Hf(HCl)Cp(NH) adsorbed on Hf/N-terminated HfN(100) was studied in rev-vdW-DF2 (remark: some starts fell apart, so it may be short-lived), where its shortest bond from adsorbate Hf to surface N equals 2.23 Å, its shortest bond from adsorbate Hf to surface Hf equals 3.06 Å, its shortest bond from adsorbate C to surface Hf equals 2.71 Å, its shortest bond from adsorbate N to surface Hf equals 2.32 Å, its longest Hf-C bond length within the adsorbate equals 2.59 Å and its longest C-C bond length within the adsorbate equals 1.45 Å.